Calculated properties

According to r²SCAN ΔSCF, Sn_Hf–O_i in monoclinic hafnium oxide (charge 0, on the O site with 3 Hf at 2.04 to 2.14 Å, atom: Hf with 8 O at 2.07 to 2.28 Å, 2.2 Å from the defect) (remark: such values missed their lab check, which had only other elements; the frozen core may make Hf's shifts 10 to 20% too large) has a change in hafnium 4f binding energy from its perfect-crystal value of 0.21 eV, an initial-state Hf 4f binding-energy shift with respect to the pristine crystal of 0.25 eV and a final-state relaxation contribution to the Hf 4f BE shift from the perfect-lattice value of -0.04 eV. At the PBEsol ΔSCF on HSE06 geometries level, a Hf atom (bonded to 7 O at 2.04 to 2.25 Å; 6.1 Å into the amorphous HfO2 from the interface) in a stack of amorphous HfO2 on amorphous SiO2 (remark: atoms' shifts narrowly missed their lab check; one small model of the interface; the frozen core made Hf's shifts 21% too large in test molecules) shows a Hf 4f BE shift (reference: mean peak position inside the amorphous HfO2 film) of -0.01 eV, a Hf 4f binding energy shift without final-state screening, measured from the average line inside the amorphous HfO2 of 0.02 eV and a final-state contribution to the Hf 4f core-level shift relative to the mean line inside the amorphous HfO2 of -0.03 eV. According to PBEsol ΔSCF on r²SCAN geometries, a Hf atom (bonded to 7 O at 2.04 to 2.38 Å; 2.1 Å from the defect's centre; 3.2 Å into the monoclinic HfO2(010) from the electrode's outer plane) at an O vacancy (2.1 Å into the monoclinic HfO2(010) from the electrode's outer plane) in a stack of monoclinic HfO2(010) sandwiched between TiN(001) electrodes with an excess of 7.5 O atoms/nm² (remark: atoms' shifts narrowly missed their lab check; one small model of the interface; includes a wider rearrangement of the stack; the frozen core made Hf's shifts 21% too large in test molecules) has a ΔBE (Hf 4f, same atom, with defect minus without) of 0.12 eV, an initial-state contribution to the Hf 4f core-level shift relative to the same atom without the defect of 0.07 eV and a final-state relaxation contribution to the Hf 4f BE shift vs. the same atom with no defect of 0.05 eV.